First-principles data

formula & functional & energy per unit interface area [J/m2] \\
\hline
SiGe(100) covered by Mo$_8$P$_5$ & r2SCAN & 1.20 \\
6H-SiC(0001) covered by Ag$_3$Sn & r2SCAN & 1.68 \\
Ru2Si on Si(001), with segregated In & r2SCAN & -0.08 \\
Si(100) covered by Ir$_2$Si, with Hf segregated at the interface & r2SCAN & -0.43 \\
4H-SiC(0001) covered by W$_2$B & r2SCAN & 2.83 \\
GaN(000$\bar{1}$) covered by LaRh$_2$ & r2SCAN & 0.87 \\
c-BN(110) covered by MgIn & r2SCAN & 3.20 \\
ZnO(0001) covered by Au$_5$Sn & r2SCAN & 0.54 \\
AlSb(001) covered by V$_2$AlC & r2SCAN & 1.29 \\
InGaP$_2$(001) covered by ScSi & r2SCAN & -0.07 \\
Ge(100) covered by Ti$_5$Si$_3$ & r2SCAN & 0.83 \\
GaAs(100) covered by Zr$_5$Si$_3$ & r2SCAN & 0.23 \\
InP(110) covered by PtAl$_2$ & r2SCAN & 0.76 \\
AlGaN$_2$(000$\bar{1}$) covered by Rh$_3$Te$_2$ & r2SCAN & 2.17 \\
β-Ga$_2$O$_3$(001) covered by AgZn & r2SCAN & 0.95 \\
diamond(100) covered by CoSi & r2SCAN & 4.09 \\
SiGe(110) covered by PdIn & r2SCAN & 0.54 \\
Si(111) covered by ScSi, with O segregated at the interface & r2SCAN & -0.43 \\
AlGaN$_2$(000$\bar{1}$) covered by NiSi$_2$ & r2SCAN & 1.06 \\
TaMoN on β-Ga2O3(010) & r2SCAN & -0.55 \\
TiN on CdSe(10-10) & r2SCAN & 1.40 \\
c-BN(110) covered by Zr$_2$Cu & r2SCAN & 1.91 \\
ZnS(001) covered by Er$_3$Si$_5$ & r2SCAN & -0.51 \\
AlGaN$_2$(0001) covered by YZn & r2SCAN & 0.07 \\